Calculated properties

unsupported 5-cation-layer ZrO₂ (101) slab cleaved from the tetragonal P42/nmc phase, indices for (a, b, c) = (3.6, 3.6, 5.2) Å, 1 HF(ads) per 45 Å² on each side | one-shot HSE06 on r2SCAN+rVV10 orbitals and geometries (remark: not checked against measurements; sensitive to the arrangement of H) | ionization energy shift with respect to the bare film (referenced to the bulk band edge, average of both faces) 0.24 eV